First-principles data

t-phase HfO2 (space group P42/nmc) with 12.5 cation% Sc and 6.25 cation% W (stress-free, one quasi-random Hf26Sc4W2O64 cell) was studied in LDA (remark: not checked against measurements; the tetragonal cell is distorted, and is tetragonal only on average), where its smallest pseudocubic lattice constant equals 5.002 angstrom, its intermediate pseudocubic lattice constant equals 5.026 angstrom and its length of the longest pseudocubic cell edge equals 5.101 angstrom.
Within LDA, antipolar orthorhombic (Pbca) HfO2 with La on 12.5% of the cation sites and compensating vacancies on 3.12% of the O sites, with the dopants filling adjacent cation planes in turn, normal to the polar phase's a axis (stress-free, Hf28La4O62 cell) (remark: not checked against measurements) is found to have a smallest pseudocubic lattice constant of 5.015 angstrom, an intermediate pseudocubic lattice constant of 5.078 angstrom and a length of the longest pseudocubic cell edge of 5.245 angstrom.